| formula | system | method | Bader net atomic charge of the reacting Ru at the saddle point [e] | Bader net atomic charge of the reacting C at the saddle point [e] | Bader net atomic charge of the reacting H at the saddle point [e] |
|---|---|---|---|---|---|
| bare Ru(0001) | reaction HfCp(NMe2)3 → C11H22HfN3* + H* (by C-H scission; HfCp(NMe2)3 = (cyclopentadienyl)tris(dimethylamido)hafnium) at a full inhibitor layer of trimethoxy(propyl)silane (bound by Si(nPr)(OMe)3 → SiC6H15O3* + ½ H2; 1.9 per nm²), less one molecule per cell,, 1.57 nm² cell | r²SCAN+rVV10 | 0.05 | -0.31 | -0.04 |